First-principles data

HISS predicts that an O vacancy with added Cl near the interface of amorphous HfO2 on amorphous SiO2 (1.2 Å into the amorphous HfO2 from interface 1) (remark: one site in one model; shallow levels aren't counted; includes a wider rearrangement of the stack) has a stable charge state q at EF = EV (amorphous HfO2) of 1 e and an equilibrium charge state at EF = EC in a-HfO2 of -1 e.